Simulation summary

Within r2SCAN, YbAlPO [Pmc21] is found to have an effective mass of holes in the c direction of 5.5 m0 and a hole effective mass along the b axis of 12 m0.
Within r2SCAN+rVV10, silver rhenium bromide (Ag3ReBr7) [Cm] is found to have a hole effective mass along the b axis of 2.9 m0, a hole effective mass along a direction 3° from [10−1] of 3.2 m0 and a m* of holes at 25° from the normal to (001) of 5.3 m0.
Within r2SCAN+rVV10, cesium scandium plutonium telluride (Cs3ScPu2Te6) [C2/m] is found to have a hole effective mass along the b axis of 0.34 m0, a m* of holes at 5° from the a-axis of 0.94 m0 and a m* of holes at 5° from the normal to (001) of 6.4 m0.
Tl3In(AsO4)2 [C2/m] was studied in r2SCAN, where its m* of holes at 2° from the normal to (001) equals 1.1 m0, its m* of holes at 2° from the a-axis equals 2.3 m0 and its hole effective mass along the b axis equals 2.8 m0.
HfP2S8 [C2/m] was studied in r2SCAN+rVV10, where its mh at 7° to the (100) plane normal equals 0.71 m0, its hole effective mass along the b axis equals 1.5 m0 and its valence-band hole effective mass at an angle of 7° to c equals 12 m0.
barium promethium fluoride (BaPm2F8) [C2/m] was studied in r2SCAN, where its m* of holes at 19° from the a-axis equals 6.3 m0, its hole effective mass along the b axis equals 15 m0 and its m* of holes at 19° from the normal to (001) equals 27 m0.
Within r2SCAN+rVV10, Sr2MgTe3 [Pnma] is found to have an effective mass of holes in the c direction of 0.62 m0, a hole effective mass along [100] of 1.1 m0 and a hole effective mass along the b axis of 1.6 m0.
Within r2SCAN, copper zinc iridium oxide (CuZn2IrO6) [P21/c] is found to have a m* of holes at 18° from the normal to (001) of 1.9 m0, a hole effective mass along the b axis of 2.9 m0 and a m* of holes at 18° from the a-axis of 5.2 m0.
manganese chromium hafnium sulfide (MnCr2HfS6) [R3] was studied in r2SCAN, where its hole eff. mass (ab plane) equals 2.1 m0 and its effective mass of holes in the c direction equals 1.1 m0.
Within r2SCAN+rVV10, Tl2Bi2SnS6 [P-31m] is found to have a hole eff. mass (ab plane) of 0.47 m0 and an effective mass of holes in the c direction of 0.34 m0.
Within r2SCAN, Li3Sc3TcO8 [R-3m] is found to have a hole eff. mass (ab plane) of 2.6 m0 and an effective mass of holes in the c direction of 5.9 m0.
Within r2SCAN, ZnZr(SO4)3 [R3c] is found to have a hole eff. mass (ab plane) of 8.7 m0 and an effective mass of holes in the c direction of 5.1 m0.
Within r2SCAN, barium protactinium iridium oxide (Ba4PaIr3O12) [R-3m] is found to have a hole eff. mass (ab plane) of 1.9 m0 and an effective mass of holes in the c direction of 2.4 m0.
C29H33BNO2P [P1] was studied in r2SCAN+rVV10, where its hole effective mass along the b axis equals 5.8 m0.
potassium molybdenum fluoride (K3MoF8) [C2/c] was studied in r2SCAN+U, where its valence-band hole effective mass at an angle of 2° to c equals 10 m0.
Within r2SCAN+rVV10, C2H4CuN8O2 [P-1] is found to have a hole effective mass along a direction 8° from [101] of 3.6 m0 and a hole effective mass along a direction 7° from [10−1] of 25 m0.
Sn4TeS3 [Pmn21] was studied in r2SCAN+rVV10, where its effective mass of holes in the c direction equals 0.10 m0, its hole effective mass along the b axis equals 0.52 m0 and its hole effective mass along [100] equals 2.0 m0.
C23H27N3O3S [P1] was studied in r2SCAN+rVV10, where its hole effective mass along a direction 23° from [110] equals 7.2 m0, its mh at 20° to the (100) plane normal equals 22 m0 and its m* of holes at 23° from the normal to (001) equals 37 m0.
HgIn4I2Br2 [C2/m] was studied in r2SCAN+rVV10, where its hole effective mass along the b axis equals 0.15 m0, its valence-band hole effective mass at an angle of 2° to c equals 0.16 m0 and its mh at 2° to the (100) plane normal equals 6.0 m0.
magnesium manganese tantalum oxide (Mg2MnTaO6) [P21/m] was studied in r2SCAN+U, where its hole effective mass along the b axis equals 2.9 m0 and its hole effective mass along [100] equals 3.2 m0.
Within r2SCAN, thallium palladium rhodium fluoride (TlPdRhF6) [P312] is found to have a hole eff. mass (ab plane) of 6.6 m0 and an effective mass of holes in the c direction of 3.0 m0.
C6H8N2O4S [P21/m] was studied in r2SCAN+rVV10, where its hole effective mass along the b axis equals 4.0 m0 and its m* of holes at 6° from the a-axis equals 37 m0.
Within r2SCAN, cesium barium neptunium oxide (CsBaNp2O7) [P4/mmm] is found to have a hole eff. mass (ab plane) of 2.1 m0.
Within r2SCAN, Cm2O2(CN2) [P-3m1] is found to have a hole eff. mass (ab plane) of 3.4 m0 and an effective mass of holes in the c direction of 4.6 m0.
Within r2SCAN+rVV10, C26H22O10 [P-1] is found to have a hole effective mass along a direction 6° from [110] of 3.2 m0 and a hole effective mass along a direction 25° from [1−10] of 12 m0.
C24H12Br2O6 [P-1] was studied in r2SCAN+rVV10, where its valence-band hole effective mass at an angle of 20° to c equals 2.4 m0, its mh at 22° to the (100) plane normal equals 12 m0 and its mh* (14° from b) equals 17 m0.
Within r2SCAN+U, zinc iron oxide (Zn3Fe2O7) [Cmc21] is found to have a hole effective mass along [100] of 2.0 m0, an effective mass of holes in the c direction of 2.2 m0 and a hole effective mass along the b axis of 6.8 m0.
Within r2SCAN+rVV10, C15H12N2O2 [P21] is found to have a hole effective mass along [100] of 4.9 m0 and a hole effective mass along the b axis of 46 m0.
GaUCl5 [C2/c] was studied in r2SCAN+U, where its mh at 20° to the (100) plane normal equals 2.7 m0, its valence-band hole effective mass at an angle of 20° to c equals 3.5 m0 and its hole effective mass along the b axis equals 7.3 m0.
Within r2SCAN, Ag3SbS4 [I-42m] is found to have a hole eff. mass (ab plane) of 0.99 m0 and an effective mass of holes in the c direction of 0.76 m0.
Within r2SCAN, Li2SmSbS4 [P2/m] is found to have a valence-band hole effective mass at an angle of 15° to c of 0.18 m0, a mh at 15° to the (100) plane normal of 0.64 m0 and a hole effective mass along the b axis of 1.0 m0.
calcium manganese bromide (Ca2MnBr6) [P-31m] was studied in r2SCAN+U+rVV10, where its hole eff. mass (ab plane) equals 20 m0 and its effective mass of holes in the c direction equals 30 m0.